Simulation summary

r2SCAN with HSE06 band edges predicts that interstitial Ti (Ti$_{i}$) in alpha-AlF$_{3}$ (remark: a lower state may be missing; less sure for a partly filled d or f shell; the host's gap may be too narrow) has a (1+/0) CTL above the VBM of 8.44 eV, a (1+/0) CTL below the CBM of 2.07 eV, a (0/1−) CTL above the VBM of 9.01 eV, a (0/1−) CTL below the CBM of 1.51 eV, a (1−/2−) CTL above the VBM of 10.17 eV and a (1−/2−) CTL below the CBM of 0.35 eV. dielectric-dependent range-separated hybrid r2SCAN predicts that C substitutional at the Se site of freestanding single-layer 1T-ZrSe$_{2}$ (remark: depends on the cell's size; such values missed their lab check) has a (2+/0) CTL above the VBM of 0.46 eV, a (2+/0) CTL below the CBM of 1.37 eV, a position of the +2/0 defect transition level relative to E$_{vac}$ of -6.04 eV, a (0/2−) CTL above the VBM of 0.75 eV, a (0/2−) CTL below the CBM of 1.08 eV and a position of the 0/-2 defect transition level relative to E$_{vac}$ of -5.75 eV. r2SCAN+rVV10 with spin–orbit coupling predicts that In atom occupying the N lattice site of a freestanding h-BN single layer (remark: such values missed their lab check) has a (1+/0) CTL above the VBM of 1.24 eV, a position of the +1/0 defect transition level relative to E$_{vac}$ of -4.80 eV, a (0/1−) CTL above the VBM of 4.22 eV and a position of the 0/-1 defect transition level relative to E$_{vac}$ of -1.82 eV. r²SCAN predicts that one N atom replacing one O atom in amorphous In-Ga-Zn oxide (In:Ga:Zn atomic ratio 2:1:3) (at an O site originally bonded to Zn at 1.98 Å, Zn at 2.08 Å, In at 2.17 Å, In at 2.22 Å) (remark: a learned potential made the glass; not checked against measurements, and a related check on crystals missed; one site in one model) has a (1+/1−) CTL above the VBM of 0.51 eV. HSE gives Sb on the N site (Sb$_{N}$) in beta-Si$_{3}$N$_{4}$ (in its lowest form at each charge) (remark: its two charges lie on unlike sites or axes; not checked against measurements) a (2+/0) CTL above the VBM of 1.91 eV, a shift per unit pressure of the (+2/0) defect level measured from the valence band edge, E$_{T}$ − E$_{V}$ of -15 meV/GPa and a pressure coefficient of E$_{C}$ − ε(+2/0) of 29 meV/GPa. HSE gives nitrogen substituting for oxygen in amorphous indium gallium oxide with In:Ga = 1:2 (mean over 3 sites with 3 Ga around the replaced O) (remark: a learned potential made the glass; not checked against measurements, and a related check on crystals missed) a (1+/1−) CTL above the VBM of 1.92 eV. r2SCAN with HSE06 band edges gives Pd on the C site (Pd$_{C}$) in 4H-SiC (on the 2b site with 4 Si neighbours at a mean 1.88 Å) (remark: less sure for a partly filled d or f shell; the host's gap may be too narrow) a (2+/1+) CTL above the VBM of 1.75 eV, a (2+/1+) CTL below the CBM of 1.38 eV, a (1+/0) CTL above the VBM of 2.23 eV and a (1+/0) CTL below the CBM of 0.91 eV. HSE predicts that interstitial B (B$_{i}$) in monoclinic HfO$_{2}$ (net spin 1 μB at charge -2 and 0 μB at charge -3, in a metastable form at charge -2) (remark: one charge is never the lowest (negative U)) has a (2−/3−) CTL above the VBM of 4.51 eV and a (2−/3−) CTL below the CBM of 1.21 eV. dielectric-dependent range-separated hybrid r2SCAN predicts that intralayer Si interstitial in free-standing monolayer 2H-MoS$_{2}$ (remark: the same atoms are lower as another defect; such values missed their lab check) has a (1+/0) CTL above the VBM of 0.63 eV, a (1+/0) CTL below the CBM of 2.13 eV, a position of the +1/0 defect transition level relative to E$_{vac}$ of -6.03 eV, a (0/1−) CTL above the VBM of 2.49 eV, a (0/1−) CTL below the CBM of 0.27 eV and a position of the 0/-1 defect transition level relative to E$_{vac}$ of -4.17 eV. r2SCAN with HSE06 band edges + a polaron self-interaction correction gives Zn on Al's site in YAG (Y3Al5O12) (space group Ia-3d) (on the 24d site with 4 O neighbours at a mean 1.77 Å) (remark: may be too deep; the host's gap may be too narrow; the carriers probably lie mostly on the host's atoms; this method missed its lab check) a (0/1−) CTL above the VBM of 1.48 eV and a (0/1−) CTL below the CBM of 4.78 eV. HSE gives Hf on S's site in free-standing monolayer 1T-HfS2 (remark: a charge is only barely stable; such values missed their lab check) a (0/1−) CTL above the VBM of 2.12 eV, a (0/1−) CTL below the CBM of 0.06 eV, a position of the 0/-1 defect transition level relative to E$_{vac}$ of -4.93 eV, a (1−/2−) CTL above the VBM of 2.59 eV, a (1−/2−) CTL below the CBM of -0.41 eV and a position of the -1/-2 defect transition level relative to E$_{vac}$ of -4.47 eV. r2SCAN with HSE06 band edges gives Cl on the F site (Cl$_{F}$) in rutile MgF$_{2}$ (space group No. 136) (remark: an unsure finite-size correction; the carriers may be the host's own; a charge may not be stable; the host's gap may be too narrow) a (2+/1+) CTL above the VBM of 0.60 eV and a (2+/1+) CTL below the CBM of 8.87 eV. rev-vdW-DF2 predicts that interstitial B inside the layer in free-standing monolayer 2H-WSe2 (remark: the same atoms are lower as another defect; such values missed their lab check) has a (1+/0) CTL above the VBM of 0.48 eV, a (1+/0) CTL below the CBM of 1.12 eV, a position of the +1/0 defect transition level relative to E$_{vac}$ of -4.83 eV, a (0/1−) CTL above the VBM of 1.04 eV, a (0/1−) CTL below the CBM of 0.56 eV and a position of the 0/-1 defect transition level relative to E$_{vac}$ of -4.27 eV. HSE predicts that interstitial Cd in diamond cubic Si (space group Fd-3m) (net spin 0 μB at charge +2 and 1 μB at charge +1) (remark: one charge is never the lowest (negative U)) has a (2+/1+) CTL above the VBM of 0.59 eV and a (2+/1+) CTL below the CBM of 0.55 eV. HSE predicts that interstitial As (As$_{i}$) in beta-Ga$_{2}$O$_{3}$ (space group No. 12) (remark: a lower state may be missing; the host's gap may be too narrow; this method missed its lab check) has a (3+/1+) CTL above the VBM of 2.90 eV, a (3+/1+) CTL below the CBM of 1.32 eV, a (1+/1−) CTL above the VBM of 3.44 eV and a (1+/1−) CTL below the CBM of 0.78 eV. r2SCAN+rVV10 with HSE06 band edges + a hydrogenic model with r2SCAN's band mass predicts that Mg on Al's site in In3AlAs4 (space group P-43m) (an ordered alloy) (remark: spin-orbit coupling matters here, and is left out; this method missed its lab check) has a (0/1−) CTL above the VBM of 0.04 eV and a (0/1−) CTL below the CBM of 0.99 eV. DD-RSH-CAM gives interstitial Ta (Ta$_{i}$) in 2H-WS$_{2}$ (space group No. 194) (remark: a lower state may be missing; spin-orbit coupling matters here, and is left out; less sure for a partly filled d or f shell; this method missed its lab check) a (2+/0) CTL above the VBM of 1.20 eV, a (2+/0) CTL below the CBM of 0.42 eV, a (0/1−) CTL above the VBM of 1.49 eV and a (0/1−) CTL below the CBM of 0.13 eV. DD-RSH-CAM gives W on the Zr site (W$_{Zr}$) in HfZrO$_{4}$ (space group No. 4) (an ordered alloy) (remark: spin-orbit coupling matters here, and is left out; less sure for a partly filled d or f shell) a (2+/1+) CTL above the VBM of 3.58 eV, a (2+/1+) CTL below the CBM of 3.16 eV, a (1+/0) CTL above the VBM of 3.91 eV, a (1+/0) CTL below the CBM of 2.83 eV, a (0/1−) CTL above the VBM of 5.25 eV and a (0/1−) CTL below the CBM of 1.49 eV. dielectric-dependent range-separated hybrid r2SCAN gives Te on S's site in free-standing monolayer GaS (remark: the defect holds the carrier little better than the perfect sheet does; such values missed their lab check) a (1+/0) CTL above the VBM of 0.26 eV, a (1+/0) CTL below the CBM of 4.03 eV, a position of the +1/0 defect transition level relative to E$_{vac}$ of -7.07 eV, a (0/2−) CTL above the VBM of 4.43 eV, a (0/2−) CTL below the CBM of -0.14 eV and a position of the 0/-2 defect transition level relative to E$_{vac}$ of -2.91 eV. r²SCAN gives Ge on the N site (Ge$_{N}$) in wurtzite GaN (net spin 0 μB at charge +5 and 1 μB at charge +4, in a metastable form at charge +4) (remark: it has rearranged away from the named sites; the same atoms are lower as another defect; one charge is never the lowest (negative U); an unsure charge correction; this method missed its lab check) a (5+/4+) CTL above the VBM of 0.14 eV and a (5+/4+) CTL below the CBM of 2.22 eV. r²SCAN gives substitutional Ni (Ni$_{C}$) in diamond (C) (in its lowest form at each charge) (remark: the spin is unsure) a (1+/0) CTL above the VBM of 1.09 eV, a shift per unit pressure of the (+1/0) defect level measured from the valence band edge, E$_{T}$ − E$_{V}$ of 2 meV/GPa and a pressure coefficient of E$_{C}$ − ε(+1/0) of 3 meV/GPa. r²SCAN predicts that one N atom replacing one O atom in amorphous In-Ga-Zn oxide (In:Ga:Zn atomic ratio 1:2:1) (at an O site originally bonded to Ga at 1.86 Å, In at 2.06 Å, In at 2.16 Å) (remark: a learned potential made the glass; not checked against measurements, and a related check on crystals missed; one site in one model; may include the glass's own relaxation) has a (1+/1−) CTL above the VBM of 0.88 eV. r²SCAN gives an Al vacancy paired with F on the O site (V$_{Al}$–F$_{O}$) in theta-Al$_{2}$O$_{3}$ (space group No. 12) (in its lowest form at each charge) (remark: not checked against measurements) a (1−/2−) CTL above the VBM of 1.08 eV, a shift per unit pressure of the (-1/-2) defect level measured from the valence band edge, E$_{T}$ − E$_{V}$ of 7 meV/GPa and a pressure coefficient of E$_{C}$ − ε(-1/-2) of 38 meV/GPa. HSE gives Mn_Mo–V_Se complex in free-standing monolayer 2H-MoSe$_{2}$ (remark: the defect holds the carrier little better than the perfect sheet does; such values missed their lab check) a (1−/2−) CTL above the VBM of 2.15 eV, a (1−/2−) CTL below the CBM of -0.18 eV and a position of the -1/-2 defect transition level relative to E$_{vac}$ of -3.57 eV. HSE predicts that an O self-interstitial (O$_{i}$) in tetragonal rutile SnO$_{2}$ (in its lowest form at each charge) (remark: not checked against measurements) has a (2+/1+) CTL above the VBM of 0.35 eV, a shift per unit pressure of the (+2/+1) defect level measured from the valence band edge, E$_{T}$ − E$_{V}$ of 5 meV/GPa and a pressure coefficient of E$_{C}$ − ε(+2/+1) of 50 meV/GPa. r2SCAN with HSE06 band edges + a polaron self-interaction correction gives Gd on the In site (Gd$_{In}$) in InAl$_{7}$N$_{8}$ (space group No. 8) (an ordered alloy) (remark: the host's gap may be too narrow; 4f levels left out) a (1+/0) CTL above the VBM of 0.67 eV and a (1+/0) CTL below the CBM of 3.86 eV. r2SCAN with HSE06 band edges gives Ba on the Ti site (Ba$_{Ti}$) in anatase TiO$_{2}$ (remark: the host's gap is unsure; the carriers probably lie mostly on the host's atoms) a (0/2−) CTL above the VBM of 1.93 eV and a (0/2−) CTL below the CBM of 1.71 eV. dielectric-dependent range-separated hybrid r2SCAN predicts that Nb_Mo–V_Te complex in free-standing monolayer 2H-MoTe$_{2}$ (remark: the defect holds the carrier little better than the perfect sheet does; such values missed their lab check) has a (1−/2−) CTL above the VBM of 2.03 eV, a (1−/2−) CTL below the CBM of -0.12 eV and a position of the -1/-2 defect transition level relative to E$_{vac}$ of -3.37 eV. r2SCAN with HSE06 band edges predicts that interstitial Ag (Ag$_{i}$) in c-In$_{2}$O$_{3}$ (remark: a lower state may be missing; less sure for a partly filled d or f shell; an unsure finite-size correction; the carriers may be the host's own; a charge may not be stable; the host's gap may be too narrow) has a (3+/2+) CTL above the VBM of 0.47 eV and a (3+/2+) CTL below the CBM of 2.13 eV. r2SCAN with HSE06 band edges gives interstitial C (C$_{i}$) in cubic CaF$_{2}$ (remark: a lower state may be missing; the guest may have taken a host atom's site; an unsure finite-size correction; the host's gap may be too narrow) a (4+/2+) CTL above the VBM of 2.59 eV and a (4+/2+) CTL below the CBM of 6.85 eV. HSE gives Ir on Zn's site in wurtzite ZnO (space group P63mc) (remark: spin-orbit coupling matters here, and is left out; less sure for a partly filled d or f shell; the host's gap may be too narrow) a (3+/2+) CTL above the VBM of 0.73 eV, a (3+/2+) CTL below the CBM of 1.81 eV, a (2+/1+) CTL above the VBM of 1.53 eV, a (2+/1+) CTL below the CBM of 1.01 eV, a (1+/0) CTL above the VBM of 2.30 eV and a (1+/0) CTL below the CBM of 0.25 eV. r2SCAN+rVV10 predicts that Si-substitutional W in freestanding ML WSi$_{2}$N$_{4}$ (remark: an unsure charge correction; such values missed their lab check) has a (1−/2−) CTL above the VBM of 2.81 eV, a (1−/2−) CTL below the CBM of -0.57 eV and a position of the -1/-2 defect transition level relative to E$_{vac}$ of -2.40 eV.